First-principles data

* elementary step CH3CH2OH* → CH3CHOH* + H* on the Ru(0001) surface precovered by 1.9 chd nm⁻², 1.59 nm² cell, chd: 1,3-cyclohexadiene: harmonic transition-state theory on RPBE//rev-vdW-DF2 (remark: the reactant is unbound in this method, so this means little) lg(k_fwd/s⁻¹) at 200 °C 3.7, lg(k_fwd/s⁻¹) at 300 °C 5.2, lg(k_fwd/s⁻¹) at 400 °C 6.3
* the reaction SiI2CH3* → SiICH3* + I* on Si-terminated HfSi(210) (axes b < c < a): optB88-vdW//rev-vdW-DF2 (remark: the same calculation in rev-vdW-DF2 missed its lab check) forward barrier E_a,fwd, referenced to the adsorbed reactant 0.04 eV
* reaction MoH2Cp2* + H* → MoH2(Cp)* + CpH* on Mo/Si-terminated tetragonal MoSi2(110): RPBE//rev-vdW-DF2 (remark: only an estimate, as no saddle converged) activation barrier with respect to the separately adsorbed reactants 0.77 eV
* Ta [Im-3m], randomly placed Ga atoms on Ta sites, 3.0 per 100 lattice sites: DFT (PBEsol) electronic density of states at the Fermi energy, N(E_F) 1.2 states/(eV atom)
* the reaction CH3C(CH2)O* → CH3C(CH)O* + H* on Pt(111): harmonic transition-state theory on RPBE//rev-vdW-DF2 lg(k_fwd/s⁻¹) at 200 °C 6.6, lg(k_fwd/s⁻¹) at 300 °C 7.7, lg(k_fwd/s⁻¹) at 400 °C 8.5, log10 of the site-normalized backward rate constant in s⁻¹ at unit coverages, 300 °C 6.7
* amorphous In-Ga-Zn-O (In:Ga:Zn = 4:2:3), O atom (neighbours Ga at 1.93 Å (which has 5 O), In at 2.12 Å (6 O), In at 2.27 Å (5 O), Zn at 2.31 Å (4 O); 2.5 Å from the defect) at an O vacancy with one H 2.8 Å away (charge -1; as H on metal; the missing O was bonded to 3 In; the metals nearest to the vacant site are In at 1.9 Å, In at 2.0 Å, In at 2.5 Å, In at 3.1 Å and In at 3.2 Å): HSE06 on r2SCAN geometries (remark: such values missed their lab check; a learned potential made the glass; metals trap two of the electrons, and in HSE06 such forms are almost never as stable as charge +1; the sign means little, as η is near 1) ¹⁷O NMR quadrupolar coupling parameter C_Q -2.54 MHz, electric field gradient asymmetry parameter 0.84
* Mo3Al [Pm-3n], Pd migration by the vacancy mechanism, on Mo's site, paired with a vacancy of Mo: optB86b-vdW on r2SCAN geometries (remark: not checked against measurements; an upper bound; activation energies built on it missed their lab check) migration energy along [010] 3.30 eV, upper-bound activation energy for migration in three dimensions 3.71 eV, highest transition-state energy among the impurity hops, referenced to the ground-state impurity–vacancy complex 2.44 eV
* Ni2Al3 [P-3m1], I migration by the interstitial mechanism, at rest I takes a site of Al and pushes that atom out, in the fastest direction, along [001], under 1 bar each of HI and H2, as if the solution stayed dilute and no compound formed: r2SCAN+rVV10 + harmonic transition-state theory on rescaled r2SCAN geometries and vibrations (remark: not checked against measurements; the lowest interstitial has a host atom off its site, which may take a high barrier to reach; in the undisturbed crystal it would dissolve less, bind to vacancies much more strongly and perhaps move faster; one saddle of the network is mostly a move of host atoms, with an assumed prefactor; reaching this path from the most stable site may cost more) base-10 logarithm of the permeability in atoms per meter per second at 100 °C -60.8, base-10 logarithm of the permeability in atoms per meter per second at 400 °C -26.3, base-10 logarithm of the permeability in atoms per meter per second at 800 °C -10.1
* an extra Ga atom in amorphous Ti37Al27C36, relaxed from the largest voids, mean over sites: DFT (r2SCAN) (remark: this method missed its lab check; a learned potential made the glass; an estimate, as the glass settled further at some sites; some hops don't start from their lowest state; single hops understate the barrier to diffusion) solution energy at the saddle point of the lowest-barrier hop, relative to bulk Ga 1.44 eV
* amorphous In-Ga oxide (In:Ga = 2:1), Ga atom (neighbours O at 1.83, 1.85 and 1.90 Å; H at 1.57 Å; nearest metal Ga at 3.04 Å; 1.57 Å from the defect) at an O vacancy holding one H (charge -1; as H on metal; the missing O was bonded to 2 In and 2 Ga; nearest metals In at 1.9 Å, Ga at 1.9 Å, Ga at 2.1 Å, In at 2.6 Å and Ga at 3.5 Å): HSE06 ΔSCF on r2SCAN geometries (remark: not checked against measurements; a learned potential made the glass; metals trap two of the electrons, and in HSE06 such forms are almost never as stable as charge +1; without the cell's charged background, about 0.2 eV higher per unit of positive charge) gallium 2p core-level binding energy minus its mean value in the film without defects 0.18 eV
* hydroxylated wurtzite ZnO(0001), with 5.6 bridging OH per nm², surface O atom (bonded to H and Zn; accepting an H bond from O; 0.6 Å above the adsorbate-free surface's top heavy atom) beside the adsorbed product of the step O-H* + ZrCp(NMe2)3 → O-Zr(C5H5)(NMe2)2* + HNMe2, coverage 0.92 per nm²: HSE06 ΔSCF on r2SCAN+rVV10 geometries (remark: its lab check passed, but had no case like this; the slab has an unscreened polarization field; the slab's own field lowers the top's lines by roughly 0.2 eV against the substrate's; the product may have lower forms) O 1s binding energy (referenced to the vacuum level of the adsorbate-free surface, calibrated to one measured line) 533.66 eV, O 1s CLS relative to the substrate component 0.54 eV
* O dangling bond (backed by one Si) with added H near the interface of amorphous SiO2 on monolayer MoS2, 3.4 Å deep in a-SiO2, measured from interface 2: HSE06+D3(BJ) (remark: one site in one model; a lower structure may be missing; this method missed its lab check) binding energy (positive if bound) relative to interstitial H 5.1 Å into the amorphous SiO2 (Fermi level at the VBM of monolayer MoS2) 3.04 eV, binding energy (positive if bound) relative to interstitial H 5.1 Å into the amorphous SiO2 (Fermi level at mid-gap of monolayer MoS2) 3.90 eV, binding energy (positive if bound) relative to interstitial H 5.1 Å into the amorphous SiO2 (Fermi level at the CBM of monolayer MoS2) 3.45 eV
* bare NiSi(010), in the setting Pnma, whose b is the shortest axis, surface Ni atom (bonded to 6 Si, and to Ru of the adsorbate; 1.3 Å below the adsorbate-free surface's top heavy atom) beside intact adsorbed RuCp2, coverage 0.89 per nm²: PBEsol ΔSCF on r2SCAN+rVV10 geometries (remark: its lab check passed, but had no case like this; the thin slab distorts; the surface is metastable, as it has a lower form; partly dissociated, with a bond stretched by over 18%; its calibration, in a metal, may not carry over) binding energy of the Ni 2p3/2 photoemission line (zero at the Fermi level, calibrated using one measured line) 853.32 eV
* ordered Hf0.5Zr0.5O2 [Pc, monoclinic], aluminum at the zirconium position neighboring tungsten at the hafnium position, polar orthorhombic phase, Hf and Zr in alternate (001) planes, charge -2, spin 3/2, about C1 symmetry, nucleus: Zr with 7 O at 2.02 to 2.41 Å, 3.06 Å from the atom with the most spin: r2SCAN on HSE06 geometries (remark: hardly checked against measurements for such a metal; the isotropic part lacks core polarization; in a test radical the isotropic part was over 25% off the all-electron value) axial hyperfine parameter b of ⁹¹Zr (defined by A∥ = a + 2b) -1.07 MHz
* dissociation of adsorbed CO into C* and O* on Al/Co-terminated CoAl(110) precovered with 6.6 CO nm⁻², periodic surface cell of 0.91 square nanometres: harmonic transition-state theory on optB88-vdW//rev-vdW-DF2 (remark: the same calculation in rev-vdW-DF2 missed its lab check on clean surfaces' barriers; the layer rearranges into a higher form than its reference, and a lower one may exist; any barrier to entering the layer is left out) log10 of the reactive uptake coefficient at 300 °C, excluding site blocking by the layer -5.3
* AlN(0001) surface with 3/4 of the topmost Al atoms terminated by OH and the remaining 1/4 by H2O, Br atom (no bond to the surface; accepting 3 H bonds from O) of reacted HBr (split into Br (with no bond to the surface) and H (on O)), coverage 1.00 × 10¹⁴ cm⁻²: r2SCAN on r2SCAN+rVV10 geometries (remark: the slab has an unscreened polarization field; the surface is metastable, as it has a lower form; other products may be lower) Bader effective charge of bromine in the ground state -0.71 e, Q_Bader of Br (final state, incl. core-hole charge) 0.09 e, Bader electrons gained by the adsorbate upon core-hole creation (overestimates the charge transfer) 0.20